Calculated properties

Calculations on Ti7Pt2C6 [No. 164] with r2SCAN yield a bulk modulus of 236 GPa.
Calculations on LaMgSiO4F [No. 15] with r²SCAN+rVV10 yield a bulk modulus of 130 GPa.